Computed values

Calculations on Bi3 Fe1 Pd12 (P4/mmm, tetragonal) with r2SCAN+SOC yield a μ_orb of Fe (spins ∥ c) of 0.036 Bohr magnetons and a m_orb(Fe) for M ∥ a of 0.062 Bohr magnetons. With r2SCAN+SOC, we obtain for Cr1 Mn1 S4 (C2/m, monoclinic) a Mn orbital magnetic moment (spin quantization axis along b) of 0.003 Bohr magnetons, a local orbital moment on Mn with [−0.08 0 1] as the spin quantisation axis of 0.002 Bohr magnetons and a local orbital moment on Cr with [−0.08 0 1] as the spin quantisation axis of -0.017 Bohr magnetons.